Simulation summary

| Formula | Space group | System | Method | Remark | Result |
|---|---|---|---|---|---|
| WMo3S8 | Pmm2 | - | GFN1-xTB (tight binding) | doubtful: it relaxed to a cell whose proportions differ from the given one's by over 8% | electron effective mass 0.83 m_0 |
| SnSiO4 | Cmmm | - | SevenNet-0+D3(BJ) (machine-learned potential) | - | V/N 10.1 Å³ per atom |
| ordered In₀.₅Al₁.₅O₃ | R3 | under biaxial strain of +2% in the (0001) plane | GGA-PBEsol | - | lowest optical phonon frequency at Γ (imaginary shown as negative) 169.8 cm-1; orientationally averaged electronic relative permittivity ε_r,∞ 3.779; directionally averaged long-wavelength refractive index 1.944; birefringence Δn (n_e − n_o) -0.042 |
| ZrCoH3 | Cmcm | - | GGA-PBE | - | net spin moment 0.14 Bohr magnetons per atom |